First-principles data

r²SCAN+rVV10 predicts that a C atom (bonded to 3 H and C) of intact adsorbed EtCOOH on dried amorphous SiO2, with strained, exposed Si and 1.4 free OH per nm² (coverage 0.69 per nm²) (remark: one small patch, and a learned potential made the glass; the surface is metastable, as it has a lower form; at best metastable, as a reacted form is lower) has a bond length C-H of 1.09 Å, a bond length C-C of 1.54 Å and a height above the adsorbate-free surface's top heavy atom of 0.5 Å.